[DFT-LDA] Hf₀.₅Zr₀.₅O₂, tetragonal, S.G. P42/nmc, clamped to the polar phase's (011) plane at 0% biaxial strain, in its own lowest orientation, one quasi-random Hf16Zr16O64 cell (remark: not checked against measurements): orientationally averaged ε∞ = 5.37
[rev-vdW-DF2] N(CH₃)₂ adsorbate layer on Si-terminated IrSi(011), indexed with b < a < c, 1.57 nm² cell (remark: not checked against measurements): average formation energy per adsorbate at a coverage of 4.4 nm⁻², relative to gas-phase CH₄, NH₃ and H₂ = 0.84 eV, average formation energy per adsorbate at a coverage of 5.1 nm⁻², relative to gas-phase CH₄, NH₃ and H₂ = 0.92 eV
[RPBE//r2SCAN+rVV10] β-phase ZrF₄(1̄11), reaction Zr(py)* + pyridine(g) → Zr(py)2* (py = pyridine) at a top Zr atom (originally bonded to 6 F), 1.80 nm² cell (remark: not checked against measurements; a state may be metastable): reaction energy of the ligand's uptake = 0.27 eV
[optB88-vdW//rev-vdW-DF2] surface reaction HF_ads + O_ads → OH_ads + F_ads on W(110) (remark: not checked against measurements): reaction energy with each species adsorbed separately = -0.37 eV